Simulation summary

## cubic RbMnF₃, +1% uniaxial strain along [110]
DFT (LDA) results
max. atomic spin moment ms: 4.004 Bohr magnetons
energy difference ΔE with respect to the unstrained lattice: 0.326 meV/atom
uniaxial normal stress (compression negative): 0.852 GPa

## Cu2CoSnS4 (Fmm2), +3% uniaxial strain along [001]
PBEsol0 results
max. atomic spin moment ms: 2.408 Bohr magnetons